DFT results

EtSH adsorbed on GaN(10-10), with one F on each top Ga and one H on each top N, coverage 1.01 per nm², intact | rev-vdW-DF2//r²SCAN+rVV10 (remark: not checked against measurements) | binding energy to the surface (negative if bound): -0.63 eV
SiMe3Cl adsorbed on graphite(0001), coverage 0.77 per nm², intact | r²SCAN+rVV10 (remark: not checked against measurements) | binding energy to the surface (negative if bound): -0.40 eV
CH3CH2I adsorbed on Rh(111) precovered with 6.0 Cl per nm², 1.01 nm² cell | r²SCAN+rVV10//rev-vdW-DF2 (remark: the same calculation in rev-vdW-DF2 missed its lab check on clean surfaces; the slab's lower magnetic state isn't used) | ΔE_ads (negative for stable adsorption): -1.23 eV | change in adsorption energy relative to the clean surface (positive = weaker binding): 0.34 eV
NH2 adsorbed on bare Nb(110), coverage 0.81 per nm², intact | r²SCAN+rVV10 (remark: this method missed its lab check) | binding energy to the surface (negative if bound): -3.99 eV
CF2 adsorbed on fluorinated monoclinic ZrO2(001), with 7.5 bridging F per nm², coverage 0.93 per nm², intact | ωB97M-V//r²SCAN+rVV10 (remark: not checked against measurements) | binding energy to the surface (negative if bound): -1.21 eV
Pt(MeCp)Me3 adsorbed on a free monolayer of WSe2, coverage 0.66 per nm², intact | RPBE-D3//r²SCAN+rVV10 (remark: not checked against measurements) | binding energy to the surface (negative if bound): -0.71 eV
O2 adsorbed on bare WC(0001), ending in W, coverage 1.14 per nm², intact | r²SCAN+rVV10 in VASP (remark: this method missed its lab check; may be in another magnetic state; at best metastable, as a reacted form is lower in r2SCAN+rVV10) | binding energy to the surface (negative if bound): -0.85 eV
N2 adsorbed on Ru(10-15) precovered with 8.9 NH per nm², 1.35 nm² cell | RPBE//rev-vdW-DF2 (remark: the same calculation in rev-vdW-DF2 missed its lab check on clean surfaces) | ΔE_ads (negative for stable adsorption): 0.62 eV | change in adsorption energy relative to the clean surface (positive = weaker binding): 0.75 eV